DFT-r2SCAN predicts that a (110)-oriented surface of tetragonal Pd₅CuIn₄ [P4/mmm, No. 123] (t_film = 9.1 Å) (remark: doubtful) has a DOS near EF (about ±0.2 eV) of 0.441 states/eV per atom.